{"compound": "dried amorphous SiO2, with strained, exposed Si and 1.4 free OH per nm²", "system": "C atom (bonded to H and 2 C; one of 5 alike) of intact adsorbed aniline, coverage 0.69 per nm²", "method": "r²SCAN+rVV10", "remark": "one small patch, and a learned potential made the glass; the surface is metastable, as it has a lower form", "C–H bond length [Å]": 1.08, "C-C bond distance [Å]": 1.39, "height along the surface normal, measured from the adsorbate-free slab's topmost heavy atom [Å]": 0.0}